Simulation summary

Compound	Case	Functional	Remark	Result
polar orthorhombic (Pca21) ZrO2 with Gd on 6.25% of the cation sites and Nb on 6.25% of the cation sites	stress-free, one quasi-random Zr28Gd2Nb2O64 cell	PBEsol	-	average clamped static dielectric constant 27.7; static dielectric tensor component ε11 at fixed strain, with 1 along the long axis a 23.5; clamped static relative permittivity along b 30.6; static k value along the polar c axis at fixed strain 28.9
polar orthorhombic (Pca21) HfO2 with Gd on 6.25% of the cation sites, Ce on 3.12% of the cation sites and compensating vacancies on 1.56% of the O sites	stress-free, one quasi-random Hf29Gd2CeO63 cell	r2SCAN	-	average clamped static dielectric constant 22.6; static dielectric tensor component ε11 at fixed strain, with 1 along the long axis a 19.9; clamped static relative permittivity along b 24.0; static k value along the polar c axis at fixed strain 23.8
tetragonal polymorph of ZrO2 (P42/nmc) with cerium replacing 6.25% of the host cations	-3% biaxial strain relative to the polar phase's (111) plane, lowest-energy orientation for this phase, one Zr30Ce2O64 SQS cell	LDA	the same calculation in r2SCAN+rVV10 missed its lab check; the tetragonal cell is distorted, and is tetragonal only on average	average clamped static dielectric constant 29.0; clamped out-of-plane static dielectric constant, with the fourfold axis tilted about 55° from the normal 30.2; ε_min^S (static, smallest principal value) 18.8; ε2^S (static, ε1^S ≤ ε2^S ≤ ε3^S, principal values) 32.8; greatest principal value of the static relative permittivity tensor at zero strain change 35.3
tetragonal (P42/nmc) ZrO2 with Mn on 3.12% of the cation sites and compensating vacancies on 1.56% of the O sites	stress-free, one quasi-random Zr31MnO63 cell	r2SCAN	the same calculation in r2SCAN+rVV10 missed its lab check	average clamped static dielectric constant 55.2; ε_min^S (static, smallest principal value) 19.1; ε2^S (static, ε1^S ≤ ε2^S ≤ ε3^S, principal values) 73.0; greatest principal value of the static relative permittivity tensor at zero strain change 73.5
Pca2_1 HfO2:V with 12.5% V and 3.12% charge-compensating vacancies, both on the cation sublattice	cell and ions relaxed to zero stress, single Hf27V4O64 SQS cell	LDA	-	average clamped static dielectric constant 25.7; static dielectric tensor component ε11 at fixed strain, with 1 along the long axis a 21.9; clamped static relative permittivity along b 27.0; static k value along the polar c axis at fixed strain 28.3
anatase TiO2 with 1 In for Ti and 1 Cl for O in 8 formula units	lowest arrangement found, stress-free, space group P1, the ideal anatase cell's axes a ≤ b, single domain at 0 K and fixed strain	r2SCAN+rVV10 with PBEsol's Born charges and ε∞	this method missed its lab check; functionals give different forms of the anatase cell; functionals disagree on how polar it is	directionally averaged static relative permittivity εr 22.8; static dielectric constant ε0 in the a direction 31.6; static εr along b 17.1; c-axis static κ 19.5
t-phase HfO2 (space group P42/nmc) with 3.12 cation% Si and 3.12 cation% Ti	cell and ions relaxed to zero stress, single Hf30SiTiO64 SQS cell	LDA	the same calculation in r2SCAN+rVV10 missed its lab check; the tetragonal cell is distorted, and is tetragonal only on average	average clamped static dielectric constant 34.8; ε_min^S (static, smallest principal value) 20.7; ε2^S (static, ε1^S ≤ ε2^S ≤ ε3^S, principal values) 38.6; greatest principal value of the static relative permittivity tensor at zero strain change 45.2
tetragonal (P42/nmc) HfO2 with Zr on 75% of the cation sites, the dopants occupying adjacent cation planes in turn, normal to the c axis of the polar phase	unstrained Zr24Hf8O64 supercell	HSE06	the same calculation in r2SCAN+rVV10 missed its lab check	average clamped static dielectric constant 57.1; ε_min^S (static, smallest principal value) 18.1; ε2^S (static, ε1^S ≤ ε2^S ≤ ε3^S, principal values) 75.8; greatest principal value of the static relative permittivity tensor at zero strain change 77.4
tetragonal (P42/nmc) HfO2	clamped to the polar phase's (101) plane at -1% biaxial strain, in its own lowest orientation	PBEsol	the same calculation in r2SCAN+rVV10 missed its lab check; functionals disagree widely	average clamped static dielectric constant 64.0; clamped out-of-plane static dielectric constant, with the fourfold axis tilted about 45° from the normal 60.3; ε_min^S (static, smallest principal value) 17.8; ε2^S (static, ε1^S ≤ ε2^S ≤ ε3^S, principal values) 78.1; greatest principal value of the static relative permittivity tensor at zero strain change 96.1
tetragonal (P42/nmc) HfO2 with Al on 12.5% of the cation sites and compensating vacancies on 3.12% of the O sites, with the dopants filling adjacent cation planes in turn, normal to the polar phase's a axis	unstrained Hf28Al4O62 supercell	HSE06	the same calculation in r2SCAN+rVV10 missed its lab check; the tetragonal cell is distorted, and is tetragonal only on average; the cell is held, and may deform if free	average clamped static dielectric constant 26.3; ε_min^S (static, smallest principal value) 17.8; ε2^S (static, ε1^S ≤ ε2^S ≤ ε3^S, principal values) 28.1; greatest principal value of the static relative permittivity tensor at zero strain change 33.0
o-Hf0.5Zr0.5O2 (Pca2₁, polar)	(101) layer biaxially strained by 0%, one Hf16Zr16O64 quasirandom cell, no configurational averaging	LDA	not checked against measurements	average clamped static dielectric constant 22.7; static relative permittivity εr along the film normal at constant strain 21.7; average high-frequency dielectric constant ε∞ 5.33; static dielectric tensor component ε11 at fixed strain, with 1 along the long axis a 20.1; clamped static relative permittivity along b 25.1; static k value along the polar c axis at fixed strain 23.0
(100)-oriented TiO2/GeO2 superlattice in the rutile structure	3 then 3 cation planes per repeat, cell relaxed to zero stress and then held fixed, P2/m symmetry, axes referred to ideal rutile, one domain, 0 K	r2SCAN+rVV10 with PBEsol's Born charges and ε∞	this method missed its lab check; undoped rutile TiO2 comes out much too soft	directionally averaged static relative permittivity εr 60.0; static permittivity ε⊥ perpendicular to the layers 26.4; static dielectric constant ε0 in the a direction 26.4; static εr along b 40.9; c-axis static κ 113
polar Pca2₁ phase of Hf0.5Zr0.5O2 with 3.12 cat.% Be and compensating vacancies on 1.56% of O sites	(111) layer biaxially strained by 0%, one Zr16Hf15BeO63 quasirandom cell, no configurational averaging	PBEsol	not checked against measurements	average clamped static dielectric constant 23.9; static relative permittivity εr along the film normal at constant strain 24.4; average high-frequency dielectric constant ε∞ 5.23; static dielectric tensor component ε11 at fixed strain, with 1 along the long axis a 20.7; clamped static relative permittivity along b 26.1; static k value along the polar c axis at fixed strain 25.0
polar orthorhombic (Pca21) Hf0.5Zr0.5O2 with Ba on 3.12% of the cation sites and compensating vacancies on 1.56% of the O sites	(111) film at -3% biaxial strain, one quasi-random Zr16Hf15BaO63 cell	PBEsol	not checked against measurements	average clamped static dielectric constant 23.6; static relative permittivity εr along the film normal at constant strain 25.5; average high-frequency dielectric constant ε∞ 5.34; static dielectric tensor component ε11 at fixed strain, with 1 along the long axis a 20.2; clamped static relative permittivity along b 23.9; static k value along the polar c axis at fixed strain 26.8
TiO2 in the anatase structure with Ti-site substitution of 1 Si per 8 f.u.	(101) film biaxially strained by 0%, P-42m structure, indexed on the parent anatase cell, single domain, clamped at constant strain, 0 K	PBEsol	the same calculation in r2SCAN+rVV10 missed its lab check	directionally averaged static relative permittivity εr 38.8; static εr perpendicular to the film surface 42.9; static dielectric constant ε0 in the a direction 45.6; static εr along b 45.6; c-axis static κ 25.2
polar orthorhombic HfO2 (space group 29) with a cation-site Si fraction of 6.25%	(111) layer biaxially strained by 0%, one Hf30Si2O64 quasirandom cell, no configurational averaging	r2SCAN+rVV10	not checked against measurements	average clamped static dielectric constant 23.3; static relative permittivity εr along the film normal at constant strain 23.7; average high-frequency dielectric constant ε∞ 4.64; static dielectric tensor component ε11 at fixed strain, with 1 along the long axis a 18.5; clamped static relative permittivity along b 25.6; static k value along the polar c axis at fixed strain 25.8
Hf0.5Zr0.5O2 with the monoclinic P21/c structure, Pb acceptors on 3.12% of the cation sublattice, O-site vacancies (1.56%) providing charge compensation	cell and ions relaxed to zero stress, single Zr16Hf15PbO63 SQS cell	PBEsol	-	average clamped static dielectric constant 20.1; ε_min^S (static, smallest principal value) 16.6; ε2^S (static, ε1^S ≤ ε2^S ≤ ε3^S, principal values) 21.2; greatest principal value of the static relative permittivity tensor at zero strain change 22.5
Pca21-phase Hf0.5Zr0.5O2 with silicon on 6.25% of its cation sites and charge-uncompensated vacancies on 3.12% of its O sites	cell and ions relaxed to zero stress, single Hf15Zr15Si2O62 SQS cell	r2SCAN+rVV10	not checked against measurements; the polar phase is strongly distorted	average clamped static dielectric constant 26.2; average high-frequency dielectric constant ε∞ 5.10; static dielectric tensor component ε11 at fixed strain, with 1 along the long axis a 19.2; clamped static relative permittivity along b 27.9; static k value along the polar c axis at fixed strain 31.4
tetragonal (P42/nmc) Hf0.75Zr0.25O2 with uncompensated O vacancies on 1.56% of the O sites	cell and ions relaxed to zero stress, single Hf24Zr8O63 SQS cell	HSE06	the same calculation in r2SCAN+rVV10 missed its lab check; functionals disagree widely	average clamped static dielectric constant 70.7; ε_min^S (static, smallest principal value) 17.6; ε2^S (static, ε1^S ≤ ε2^S ≤ ε3^S, principal values) 94.9; greatest principal value of the static relative permittivity tensor at zero strain change 99.7
monoclinic (P21/c) ZrO2 with Ca on 3.12% of the cation sites and compensating vacancies on 1.56% of the O sites	clamped to the polar phase's (001) plane at 0% biaxial strain, in its own lowest orientation, one quasi-random Zr31CaO63 cell	r2SCAN	not checked against measurements	average clamped static dielectric constant 20.0; ε⊥ at constant strain (long axis ∥ film normal, twofold axis in the film plane) 16.8; average high-frequency dielectric constant ε∞ 4.81; ε_min^S (static, smallest principal value) 16.5; ε2^S (static, ε1^S ≤ ε2^S ≤ ε3^S, principal values) 21.6; greatest principal value of the static relative permittivity tensor at zero strain change 21.9
polar orthorhombic (Pca21) Hf0.5Zr0.5O2 with S on 3.12% of the anion sites	stress-free, one quasi-random Hf16Zr16O62S2 cell	r2SCAN	-	average clamped static dielectric constant 24.7; static dielectric tensor component ε11 at fixed strain, with 1 along the long axis a 22.0; clamped static relative permittivity along b 26.3; static k value along the polar c axis at fixed strain 25.9
tetragonal (P42/nmc) HfO2 with La on 12.5% of the cation sites and compensating vacancies on 3.12% of the O sites	clamped to the polar phase's (111) plane at +2% biaxial strain, in its own lowest orientation, one quasi-random Hf28La4O62 cell	r2SCAN	the same calculation in r2SCAN+rVV10 missed its lab check; the tetragonal cell is distorted, and is tetragonal only on average	average clamped static dielectric constant 26.2; clamped out-of-plane static dielectric constant, with the fourfold axis tilted about 55° from the normal 23.5; ε_min^S (static, smallest principal value) 23.3; ε2^S (static, ε1^S ≤ ε2^S ≤ ε3^S, principal values) 25.1; greatest principal value of the static relative permittivity tensor at zero strain change 30.2
tetragonal polymorph of HfO2 (P42/nmc) with titanium replacing 6.25% of the host cations	cell and ions relaxed to zero stress, single Hf30Ti2O64 SQS cell	HSE06	the same calculation in r2SCAN+rVV10 missed its lab check; the tetragonal cell is distorted, and is tetragonal only on average; the cell is held, and may deform if free	average clamped static dielectric constant 43.6; ε_min^S (static, smallest principal value) 18.8; ε2^S (static, ε1^S ≤ ε2^S ≤ ε3^S, principal values) 53.0; greatest principal value of the static relative permittivity tensor at zero strain change 59.0
monoclinic (P21/c) HfO2 with N on 9.38% of the anion sites and compensating vacancies on 4.69% of the O sites	stress-free, Hf32O55N6 cell	r2SCAN	-	average clamped static dielectric constant 18.7; ε_min^S (static, smallest principal value) 16.6; ε2^S (static, ε1^S ≤ ε2^S ≤ ε3^S, principal values) 19.2; greatest principal value of the static relative permittivity tensor at zero strain change 20.2
polar orthorhombic (Pca21) ZrO2 with La on 6.25% of the cation sites and Nb on 6.25% of the cation sites	(001) film at 0% biaxial strain, one quasi-random Zr28La2Nb2O64 cell	r2SCAN	not checked against measurements	average clamped static dielectric constant 29.0; static relative permittivity εr along the film normal at constant strain 31.9; average high-frequency dielectric constant ε∞ 5.09; static dielectric tensor component ε11 at fixed strain, with 1 along the long axis a 23.5; clamped static relative permittivity along b 31.5; static k value along the polar c axis at fixed strain 31.9
monoclinic (P21/c) HfO2 with Te on 6.25% of the cation sites	stress-free, one quasi-random Hf30Te2O64 cell	PBEsol	-	average clamped static dielectric constant 19.6; ε_min^S (static, smallest principal value) 16.6; ε2^S (static, ε1^S ≤ ε2^S ≤ ε3^S, principal values) 20.6; greatest principal value of the static relative permittivity tensor at zero strain change 21.5
P42/nmc-phase Hf0.5Zr0.5O2 whose cation sites are 3.12% Sr and whose O sites are 1.56% vacant, the vacancies compensating the dopant	0% biaxial strain relative to the polar phase's (001) plane, lowest-energy orientation for this phase, one Zr16Hf15SrO63 SQS cell	r2SCAN+rVV10	this method missed its lab check; the tetragonal cell is distorted, and is tetragonal only on average	average clamped static dielectric constant 34.2; static permittivity normal to the film at fixed strain, with its fourfold axis in the film's plane 45.0; ε_min^S (static, smallest principal value) 20.4; ε2^S (static, ε1^S ≤ ε2^S ≤ ε3^S, principal values) 33.4; greatest principal value of the static relative permittivity tensor at zero strain change 48.8
t-phase ZrO2 (space group P42/nmc) with 3.12 cation% Y and 3.12 cation% Ta	cell and ions relaxed to zero stress, single Zr30YTaO64 SQS cell	HSE06	the same calculation in r2SCAN+rVV10 missed its lab check; functionals disagree widely	average clamped static dielectric constant 62.9; ε_min^S (static, smallest principal value) 19.3; ε2^S (static, ε1^S ≤ ε2^S ≤ ε3^S, principal values) 74.1; greatest principal value of the static relative permittivity tensor at zero strain change 95.4
monoclinic (P21/c) Hf0.5Zr0.5O2 with Al on 3.12% and Ga on 3.12% of cation sites and compensating vacancies on 1.56% of O sites	cell and ions relaxed to zero stress, single Hf15Zr15AlGaO63 SQS cell	r2SCAN	-	average clamped static dielectric constant 18.5; ε_min^S (static, smallest principal value) 15.6; ε2^S (static, ε1^S ≤ ε2^S ≤ ε3^S, principal values) 19.1; greatest principal value of the static relative permittivity tensor at zero strain change 20.9
P42/nmc-phase HfO2 whose cation sites are 6.25% Co and whose O sites are 3.12% vacant, the vacancies compensating the dopant	cell and ions relaxed to zero stress, single Hf30Co2O62 SQS cell	LDA	the same calculation in r2SCAN+rVV10 missed its lab check; the tetragonal cell is distorted, and is tetragonal only on average; the gap is narrow, which makes responses unsure	average clamped static dielectric constant 49.9; ε_min^S (static, smallest principal value) 20.5; ε2^S (static, ε1^S ≤ ε2^S ≤ ε3^S, principal values) 40.7; greatest principal value of the static relative permittivity tensor at zero strain change 88.3
t-phase ZrO2 (P42/nmc) doped with 3.12% Sc (cation-site basis) and 1.56% Cl (anion-site basis)	cell and ions relaxed to zero stress, single Zr31ScO63Cl SQS cell	LDA	the same calculation in r2SCAN+rVV10 missed its lab check; functionals disagree widely	average clamped static dielectric constant 47.5; ε_min^S (static, smallest principal value) 19.9; ε2^S (static, ε1^S ≤ ε2^S ≤ ε3^S, principal values) 61.1; greatest principal value of the static relative permittivity tensor at zero strain change 61.4
tetragonal polymorph of ZrO2 (P42/nmc) with silicon replacing 6.25% of the host cations	+1% biaxial strain relative to the polar phase's (111) plane, lowest-energy orientation for this phase, one Zr30Si2O64 SQS cell	LDA	the same calculation in r2SCAN+rVV10 missed its lab check	average clamped static dielectric constant 38.0; clamped out-of-plane static dielectric constant, with the fourfold axis tilted about 55° from the normal 28.4; ε_min^S (static, smallest principal value) 24.3; ε2^S (static, ε1^S ≤ ε2^S ≤ ε3^S, principal values) 35.2; greatest principal value of the static relative permittivity tensor at zero strain change 54.3